DFT results

VNi2Al (space group Fm-3m) | DFT-PBEsol | calculated bandgap: 0.00 eV; vs experimental value: band gap = 0 eV (Heusler, a metal, no gap)